Calculated properties

SrHfRu2Ge2 (space group Pmn21) was studied in PBE, where its distance from ruthenium to the furthest atom in its first coordination sphere equals 3.185 Å. Within PBE, the ruthenium cobalt iridium silicide RuCoIr2Si8 (space group P2/m) (+3% uniaxial strain along [010]) is found to have a distance from ruthenium to the furthest atom in its first coordination sphere of 2.485 Å and an average transverse strain of -1.270 %. marcasite-type RuP2 (space group Pnnm) (at 4 GPa) was studied in PBEsol, where its distance from ruthenium to the furthest atom in its first coordination sphere equals 2.353 Å and its change in cell volume equals -1.866 %. Within PBEsol, the ruthenium manganese oxide RuMnO4 (space group Pmmm) (-3% biaxial strain in the (001) plane) is found to have a distance from ruthenium to the furthest atom in its first coordination sphere of 1.943 Å and an ε_zz (z normal to the (001) plane) of 1.859 %. Ta2Ru2IrCo3 intermetallic (space group C2/m) (+0.75% biaxial strain in the (001) plane) was studied in PBEsol, where its distance from ruthenium to the furthest atom in its first coordination sphere equals 2.683 Å and its ε_zz (z normal to the (001) plane) equals -0.424 %. Within PBE, RuCoSn2 intermetallic (space group P21) (+0.5% biaxial strain in the (010) plane) is found to have a distance from ruthenium to the furthest atom in its first coordination sphere of 3.209 Å and an ε_zz (z normal to the (010) plane) of -0.452 %. Within PBEsol, the zirconium tungsten ruthenium silicide Zr3WRu2Si3 (space group Amm2) (+1% biaxial strain in the (100) plane) is found to have a distance from ruthenium to the furthest atom in its first coordination sphere of 3.031 Å and an ε_zz (z normal to the (100) plane) of -1.107 %. Within PBE, LiLa2RuO6 (space group P21/c) (-0.75% biaxial strain in the (100) plane) (remark: not the ground state) is found to have a distance from ruthenium to the furthest atom in its first coordination sphere of 1.976 Å and an ε_zz (z normal to the (100) plane) of 0.542 %.